Simulation summary

* In$_{2}$Ga$_{6}$As$_{3}$Sb$_{5}$ (space group Fmm2), neutral $\mathrm{Sb_{i}}$ defect, relative to the pure elements, supercell of 32 atoms: DFT-LDA (remark: doubtful: it includes the strain energy of another functional's geometry) E$_{form}$ 2.51 eV
* Zr2Ir3In2 (space group R-3m), neutral Ir vacancy (11-fold site), 28-atom cell, from the pure elements: PET-OMat-S (machine-learned potential) E$_{form}$ 1.97 eV
* Ti$_{4}$Pt$_{3}$ (space group R-3), neutral $\mathrm{H_{i}}$ defect, Ti-rich limit, 28-atom supercell: r2SCAN+SOC (remark: doubtful: it includes the strain energy of another functional's geometry) E$_{form}$ 0.31 eV
* BaPtAs2O8 (space group C2/m), neutral O vacancy (site 2 of 3), 36-atom cell, from the pure elements: DFT (PBEsol) E$_{form}$ 1.91 eV
* ordered InAs$_{0.6}$Sb$_{0.4}$ (space group C2/m), neutral $\mathrm{As_{In}}$ defect (site 1 of 3), relative to the pure elements, supercell of 30 atoms: HSE06 hybrid DFT (remark: doubtful: it includes the strain energy of another functional's geometry) E$_{form}$ 0.43 eV
* TiNb$_{12}$Al$_{3}$ (space group Pmmm), neutral $\mathrm{Al_{Nb}}$ defect (site 4 of 5), relative to the pure elements, supercell of 32 atoms: vdW-DF3-opt2 (remark: doubtful: it includes the strain energy of another functional's geometry) E$_{form}$ -0.11 eV
* LaPd$_{2}$GaGe (space group P4/nmm), neutral $\mathrm{C_{i}}$ defect, relative to the pure elements, supercell of 30 atoms: DFT (PBEsol) E$_{form}$ 2.37 eV
* Ag$_{2}$Cu (space group P4/mmm), neutral $\mathrm{N_{i}}$ defect, Ag-rich limit, 24-atom supercell: vdW-DF-C09 (remark: doubtful: it includes the strain energy of another functional's geometry) E$_{form}$ 1.17 eV